Calculated properties

crystal	space group	theory	mean electron mass [m_e]
MgSn4Te5	I4/m	LAK	0.27